DFT results

With HSE06 on r2SCAN geometries, we obtain for an O atom (bonded to 3 Ga; 2.89 Å from the defect) at an O vacancy holding one H (charge +1; as H on metal; the missing O was bonded to 2 Ga and 1 Zn; nearest metals Ga at 1.8 Å, Zn at 2.0 Å, Ga at 2.8 Å, Ga at 3.5 Å and Ga at 3.6 Å) in amorphous Ga-Zn-O with Ga:Zn = 1:1 (remark: such values missed their lab check; a learned potential made the glass) a quadrupole coupling C_Q of ¹⁷O of 5.48 MHz.